Simulation summary

Calculations on substitutional Sb on the Ru site in amorphous Ru72B28 (averaged over sites) with RPBE on r2SCAN geometries (remark: not checked against measurements; a learned potential made the glass; only 1 site gave a value; sites were chosen for an easy hop of the host's atom) yield a barrier to hop into a neighbouring Ru vacancy of 0.61 eV.
Calculations on La on Ru's site in amorphous Ru70Ta30 (mean over sites) with RPBE on r2SCAN geometries (remark: not checked against measurements; a learned potential made the glass; only 1 site gave a value; sites were chosen for an easy hop of the host's atom) yield a barrier to hop into a neighbouring Ru vacancy of 0.18 eV.
With r²SCAN, we obtain for substitutional Sb on the Ru site in amorphous Ru46W28N26 (averaged over sites) (remark: not checked against measurements; a learned potential made the glass; some hops end in hardly any well; only 1 site gave a value; sites were chosen for an easy hop of the host's atom) a barrier to hop into a neighbouring Ru vacancy of 0.16 eV and an activation energy of the vacancy hop relative to Ru's own (barrier difference less binding) of -1.49 eV.